Simulation summary

With r2SCAN, we obtain for Ge2 Ni1 Pr1 (Cmcm) a volume per atom of 18.8 Å³/atom.